{"formula": "Pt13Ni3", "sg": "Amm2, orthorhombic", "xc": "HISS", "remark": "doubtful: the run may have ended in a false, metastable or unconverged electronic or spin state", "density of states within about 0.4 eV of the Fermi energy [states/eV per atom]": 0.508, "spin polarisation near the Fermi level [%]": -20.13, "largest local magnetic moment (spin contribution) [μB]": 1.519}
{"formula": "Fe5Co", "sg": "P-1, triclinic", "xc": "PBEsol", "remark": "doubtful: it relaxed to a cell whose proportions differ from the given one's by over 8%", "density of states within about 0.4 eV of the Fermi energy [states/eV per atom]": 0.809, "spin polarisation near the Fermi level [%]": 15.62, "modulus of rigidity (Hill average) [GPa]": 99.55, "VRH-averaged elastic modulus E [GPa]": 256.5, "largest local magnetic moment (spin contribution) [μB]": 2.459, "VRH Poisson's ratio": 0.288}